We ran DFT (r2SCAN) on an As dangling bond (backed by one As, one Ga and one In) with added F near the interface of Al2O3 on As-terminated In0.5Ga0.5As(001) (0.9 Å into the In0.5Ga0.5As from interface 1, the upper As-terminated (001) face of In0.5Ga0.5As against Al2O3) (remark: one site in one model; the site was built around H, so may be tight; a lower structure may be missing; the passivant doesn't stay bonded at the defect; the defect moves or rebonds away from this site; not checked against measurements) and found that its reaction energy ΔE of passivation by atom exchange with F2 molecules, for a Fermi level in the middle of the In0.5Ga0.5As band gap (ΔE < 0 if exothermic) is -4.54 eV and its passivation reaction energy (negative if exothermic) from HF, releasing 1/2 H2 (Fermi level at mid-gap of In0.5Ga0.5As) is -1.72 eV.

We ran PBE0-D3(BJ) on gaseous WF3Cl3 and found that its electric dipole moment is 0.82 D, its E(HOMO) is -9.60 eV, its calculated HOMO/LUMO gap, ΔE_H-L is 4.43 eV, its zero point energy is 29.6 kJ mol⁻¹, its S⦵(298 K) is 405 J/(mol K) and its harmonic frequency of the strongest IR band is 694 cm^-1.

When a H monomer on Al(111) is calculated with transition-state theory on PBEsol with r2SCAN+rVV10's prefactor (remark: the same calculation in r2SCAN+rVV10 missed its lab check on barriers; only a scale, as the barrier is under 3 kT), the jump rate per path along the easiest diffusion direction at 400 °C is 1.2e+12 s⁻¹.

We ran rev-vdW-DF2 on the surface reaction HF(ads) → F(ads) + H(ads) on Si/Ti-terminated Ti5Si3(0001) (remark: the program warned about an electronic state) and found that its F-H bond length in the transition state (breaking bond) is 1.11 Å, its modulus of the imaginary harmonic frequency of the transition structure on a rigid slab is 486 cm^-1, its net adsorbate charge at the transition state from Bader analysis is -0.34 e and its zero-point energy contribution to the forward activation barrier is -0.09 eV.

When L12 Ni3Sn (Pm-3m) (r2SCAN structure) is calculated with HSE06 + Boltzmann transport with a constant mean free path (remark: the same calculation in r2SCAN missed its lab check; the mean Hall coefficient's sign depends on the scattering that is assumed), the ordinary low-field Hall coefficient R_H at 295 K (negative for electrons) is 15.9 ×10⁻¹⁰ m³/C.

We ran r2SCAN+rVV10 on a single ruthenium adatom on Mo(110) whose surface layer is a quarter Cu (remark: the added element's arrangement is assumed) and found that its energy change on swapping places with a surface atom is -0.597 eV.

We ran DFT (r2SCAN) on the Zn-doped (11-23)[1-100] symmetric tilt GB in hcp Ru (substituting for Ru 1.7 Å from the boundary plane, one solute atom per 0.83 nm²) (remark: this method missed its lab check) and found that its solute segregation energy, referenced to a substitutional site in bulk Ru (negative values favour segregation) is -0.54 eV.

When Hf-for-Ta substitution in amorphous Ta2N (mean over sites) is calculated with RPBE on r2SCAN geometries (remark: not checked against measurements; a learned potential made the glass), the substitutional formation energy referenced to bulk Hf and bulk Ta is -0.48 eV.